PBEsol on r2SCAN+rVV10 geometries gives t-Pb0.667Ca0.333TiO3, 180° domain wall, (100) wall plane (1 random config., N_sites = 180) (remark: not checked against measurements; the walls aren't all flat) a wall energy of 170 mJ/m² and a mean barrier for the wall to move one step, held flat of 153 mJ/m².
LDA on r2SCAN+rVV10 geometries predicts that the 180° domain wall on (10-10) in wurtzite AgI (the zigzag inversion boundary IDB*, at +3% biaxial strain across the polar axis) (remark: not checked against measurements; the functionals may have ended in unlike forms of the wall) has a wall energy of 20.2 mJ/m².
HSE06 on r2SCAN+rVV10 geometries gives the 180° DW on (010) in o-Hf0.125Zr0.875O2 (Pca21) (inverted tetragonal order, polar layers lined up across the wall, wall region of Pbca type, single disorder realization, 168 sites) (remark: not checked against measurements) a wall energy of -4 mJ/m².